Computed values

monoclinic Co₃Ga₂Sn₂ (C2/m, monoclinic)
functional: HISS
net magnetization: 0.46 μB/atom

RuIrCu (P4/nmm)
functional: MACE-MPA-0 (machine-learned potential)
G_VRH: 122.0 GPa
Young's modulus (Voigt–Reuss–Hill average): 310.8 GPa
second-order elastic constant C11: 468.4 GPa
second-order elastic constant C12: 117.8 GPa
second-order elastic constant C13: 173.1 GPa
second-order elastic constant C33: 259.5 GPa

tetragonal CdZnO₂ (P4̄m2, tetragonal), neutral vacant O site (next to 4 Cd), supercell of 32 atoms
functional: B1WC
calculated widest gap in the density of states around EF: 1.869 eV
calculated energy separation between the highest filled and lowest empty states: 1.869 eV

monoclinic Cr₃Ga₄ (C2/m, monoclinic), Sb incorporated on the Cr sublattice (next to 5 Cr and 7 Ga), 1 out of 18
functional: DFT-PBEsol
remark: doubtful
near-Fermi-level density of states (DOS, window half-width ≈ 0.4 eV): 0.666 states/eV per atom
spin polarisation near the Fermi level: 1.85 %
net spin magnetisation per cell: 2.456 Bohr magnetons
largest single-site spin moment (m_max): 1.434 Bohr magnetons

orthorhombic NaIO₃ (sodium iodate) (Pnma, orthorhombic)
functional: DFT-HSE06
calculated minimum direct energy gap: 5.498 eV

triclinic Gd₂Co₂BC₃ (P1, triclinic)
functional: PET-OMat-S (machine-learned potential)
average volume per atom: 12.8 Å³ per atom

monoclinic PdAgO₂ (P2/m, monoclinic)
functional: DFT-r2SCAN
G_VRH: 35.11 GPa
Young's modulus (Voigt–Reuss–Hill average): 96.95 GPa
Poisson's ratio from the Hill-averaged bulk and shear moduli: 0.381
polycrystalline longitudinal sound velocity: 4.854 km/s
vt (polycrystal): 2.131 km/s
Debye temperature derived from elastic moduli: 302.9 K

Fe2Co3Pt4 (C2/m)
functional: DFT-r2SCAN
calculated Eg: 0.00 eV

tetragonal CsRbH₂Cl₄ (I422, tetragonal)
functional: SCAN+rVV10
average volume per atom: 27.2 Å³ per atom

orthorhombic In₂AlP₃ (C222, orthorhombic)
functional: DFT-HSE06
calculated widest gap in the density of states around EF: 2.178 eV
calculated energy separation between the highest filled and lowest empty states: 2.178 eV

monoclinic TeSe₃O₈ (Pm, monoclinic)
functional: RS-DDH
calculated Eg: 5.51 eV

TiCoAgAl (P4mm), neutral Al-on-Ag antisite, 32-atom cell, from the pure elements
functional: r²SCAN+rVV10
remark: doubtful: it includes the strain energy of another functional's geometry
formation energy: -1.27 eV

(112̄0) rhombohedral AgMnSe₂ surface (R3m, rhombohedral), d_slab = 3.7 Å
functional: DFT (LDA)
remark: not the ground state
work function φ: 4.98 eV

(100) monoclinic HfVO₄ surface (C2/m, monoclinic), d_slab = 18.1 Å
functional: DFT-r2SCAN
net magnetization: 0.17 μB/atom

hexagonal V₂IrC (P6₃/mmc, hexagonal)
functional: PET-OMat-S (machine-learned potential)
wavenumber of the lowest-lying optical phonon at the Brillouin zone centre (negative if imaginary): 72.78 cm^-1

(112̄0) rhombohedral CdZn₄S₂Se₃ surface (R3m, rhombohedral), d_slab = 7.9 Å
functional: DFT-HSE06
surface energy σ: 0.36 J/m^2

Rh₄NiZn, (100) thin film, slab thickness of about 13 Å, surface indexed in the ordered cell
functional: DFT-HSE06
near-Fermi-level density of states (DOS, window half-width ≈ 0.2 eV): 0.749 states/eV per atom

hexagonal LaPdP (P6₃/mmc, hexagonal)
functional: DFT-PBEsol
calculated Eg: 0.00 eV

orthorhombic Sc₃P (Pnma, orthorhombic)
functional: DFT-PBEsol
near-Fermi-level density of states (DOS, window half-width ≈ 0.4 eV): 1.093 states/eV per atom

Bi2Sb2STe5 (P2/m)
functional: rVV10
average volume per atom: 33.6 Å³ per atom

(101̄0) hexagonal CoNiAs surface (P6̄2m, hexagonal), d_slab = 15.6 Å
functional: DFT-HSE06
calculated Eg: 0.00 eV

WIrCo2 (Ama2), Ru substituting for Co (next to 6 Co, 2 Ir and 4 W), 1 in 16
functional: DFT-PBEsol
near-Fermi-level density of states (DOS, window half-width ≈ 0.4 eV): 0.762 states/eV per atom
spin polarisation near the Fermi level: 0.18 %
net spin magnetisation per cell: 4.66 Bohr magnetons
largest single-site spin moment (m_max): 0.617 Bohr magnetons

tetragonal Y₂FeCo₃Si₄ (P4̄m2, tetragonal), Rh incorporated on the Co sublattice (site 2 of 3), 1 out of 12
functional: r²SCAN-L
remark: doubtful: it includes the strain energy of another functional's geometry
substitution energy E_sub: -0.67 eV

(010) orthorhombic TiTaW₂ surface (Imm2, orthorhombic), d_slab = 4.5 Å
functional: DFT-PBEsol
calculated Eg: 0.00 eV